Simulation summary

PBEsol predicts that the (100) surface of LaIr2Al2 (P4/nmm) (8.5 Å film) has a density of states within about 0.2 eV of the Fermi energy of 0.566 states/eV per atom.
HSE06 gives the (110) surface of MgSc5Ir4 (P4/mmm) (6.6 Å film) a density of states within about 0.2 eV of the Fermi energy of 0.519 states/eV per atom.
r2SCAN+SOC predicts that the (100) surface of Fe8Pt (I4/mmm) (4.3 Å film) has a density of states within about 0.2 eV of the Fermi energy of 0.990 states/eV per atom, a maximum atom-resolved spin moment of 3.125 μ_B and a largest single-atom μ$_{orb}$ (magnitude) of 0.073 μ_B.
mBEEF gives As1 Ni2 Sn1 (No. 59) a density of states within about 0.2 eV of the Fermi energy of 0.506 states/eV per atom.
r2SCAN gives the (010) surface of BaAgF6 (C2/m) (11.5 Å film) a density of states within about 0.2 eV of the Fermi energy of 0.389 states/eV per atom.
HISS predicts that iridium (No. 194) has a density of states within about 0.2 eV of the Fermi energy of 0.714 states/eV per atom and a mean Fermi speed of 7.673 10⁵ m/s.
HSE03 predicts that the (110) Ca1 Ir2 Zr1 surface (No. 123) (4.5-Å-thick slab) has a density of states within about 0.2 eV of the Fermi energy of 0.407 states/eV per atom.
r2SCAN gives the (100) Co2 Mg3 Y2 surface (No. 65) (3.7-Å-thick slab) a density of states within about 0.2 eV of the Fermi energy of 0.625 states/eV per atom, a spin polarisation near the Fermi level of -15.76 % and a maximum atom-resolved spin moment of 1.512 μ_B.
r2SCAN predicts that the (10-10) surface of HfN (P63/mmc) (10.8 Å film) has a density of states within about 0.2 eV of the Fermi energy of 0.357 states/eV per atom.
r2SCAN+SOC predicts that the (001) N4 Sc1 Zr4 surface (No. 87) (6.8-Å-thick slab) has a density of states within about 0.2 eV of the Fermi energy of 0.407 states/eV per atom.
HSE06 predicts that the (100) surface of Au4GaSnSb2 (I4/mmm) (14.0 Å film) (remark: doubtful) has a density of states within about 0.2 eV of the Fermi energy of 0.410 states/eV per atom.
HSE06 gives the (110) Fe1 Pt4 Zn1 surface (No. 123) (7.7-Å-thick slab) a density of states within about 0.2 eV of the Fermi energy of 0.358 states/eV per atom, a spin polarisation near the Fermi level of -2.04 % and a maximum atom-resolved spin moment of 3.743 μ_B.
HSE06 gives the (001) Al1 Ca1 Ga2 In1 Ir1 surface (No. 51) (21.3-Å-thick slab) a density of states within about 0.2 eV of the Fermi energy of 0.338 states/eV per atom.
r2SCAN+rVV10+SOC gives the (101) surface of HfMoN (P4/nmm) (8.8 Å film) a density of states within about 0.2 eV of the Fermi energy of 0.589 states/eV per atom.
PBEsol gives the (100) Al1 Co1 Ge1 surface (No. 129) (5.8-Å-thick slab) a density of states within about 0.2 eV of the Fermi energy of 0.841 states/eV per atom, a spin polarisation near the Fermi level of -15.29 % and a maximum atom-resolved spin moment of 0.236 μ_B.
r2SCAN gives the (11-20) surface of Mn3Fe5 (R-3m) (3.6 Å film) (remark: not the ground state; doubtful) a density of states within about 0.2 eV of the Fermi energy of 1.943 states/eV per atom.